Simulation summary

compound & system & method & remark & result \\
\hline
amorphous InGaZnO4 & Ni on In's site, mean over sites & HSE06 & this method failed its lab check; a learned potential made the glass; only 2 of 6 sites gave a value & effective correlation energy U (charge 0) 0.89 eV \\
a-Si40N40O20 & N monovacancy, site-to-site average & HSE06 & this method failed its lab check in oxides; a learned potential made the glass & effective correlation energy U (charge 0) 0.31 eV \\
amorphous Si3N4 & interstitial Au, mean over sites & HSE06 & this method failed its lab check in oxides; a learned potential made the glass; only 3 of 6 sites gave a value & effective correlation energy U (charge +2) 0.48 eV \\
a-O63.64La18.18Si18.18 & Mg interstitial defect, site-to-site average & HSE06 & this method failed its lab check; a learned potential made the glass; only 3 of 6 sites gave a value & effective correlation energy U (charge +1) -0.13 eV \\
a-O60La20Al20 & Se atom occupying an Al site, site-to-site average & HSE06 & this method failed its lab check; a learned potential made the glass; only 2 of 6 sites gave a value & effective correlation energy U (charge +2) -1.01 eV; effective correlation energy U (charge +1) 3.09 eV \\
a-O66.67Hf33.33 & Ag interstitial defect, site-to-site average & HSE06 & this method failed its lab check; a learned potential made the glass; only 1 of 6 sites gave a value & effective correlation energy U (charge +2) -0.19 eV \\
a-O60La40 & Ni interstitial defect, site-to-site average & HSE06 & this method failed its lab check; a learned potential made the glass & effective correlation energy U (charge +2) 1.52 eV; effective correlation energy U (charge +1) 0.96 eV \\